Simulation summary

WC predicts that KCNTe (space group Pbcm, #57) has a calculated band gap of 2.77 eV.
DFT-PBEsol predicts that K$_{4}$InTaCl$_{12}$ (space group R$\bar{3}$m, #166) (remark: doubtful) has a directionally averaged hole effective mass (harmonic mean) of 1.606 mₑ.
PET-OMat-S (machine-learned potential) gives ScZnInO4 (space group R3m) an average volume per atom of 13.1 A^3/atom.
PBE+D3 gives RbKBrI (space group P4/mmm, #123) ((001) in-plane biaxial strain of +3.6%) a CBM effective mass of 0.38 mₑ.
DFT-PBE predicts that ZrTaCSi (space group R3m, #160) (at 4 GPa) has an average volume per atom of 14.8 A^3/atom.
DFT-PBE predicts that L12 MnPd3 (space group Pm-3m) has a total magnetic moment per atom of 1.14 μ_B/atom.
DFT-PBE gives ZrTi2VSi4 (space group Pmmm) an electronic density of states near the Fermi level (within about 0.2 eV) of 0.568 states/eV per atom.
DFT-PBE gives CoNi3Si4 (space group Pm) an electronic density of states near the Fermi level (within about 0.2 eV) of 0.277 states/eV per atom.
DFT-PBEsol predicts that rubidium germanium iodide (space group Pm$\bar{3}$m, #221) has a K$_{0}$ of 21 GPa.
DFT-r2SCAN gives GaAl$_{2}$As$_{3}$ (space group Cm, #8) (ordering with Cm symmetry, 44% of pairs unlike) a density of 4.223 g/cm3, an average nearest-neighbor distance of 2.455 Å, a lattice constant a of 13.31 Å, a unit-cell parameter b of 4.014 Å, a lattice constant c of 11.34 Å and a cell angle beta (conventional cell) of 115.2 deg.
DFT-PBE predicts that Mn3RuGe4 (space group R3) (at 4 GPa) has a total magnetic moment per atom of 0.85 μ_B/atom.
MACE-MPA-0 (machine-learned potential) predicts that TaNi$_{2}$ (space group I4/mmm, #139) ((100) in-plane biaxial strain of +1.5%) (remark: without LO-TO splitting) has a highest-frequency Γ mode without LO–TO splitting of 205 cm⁻¹.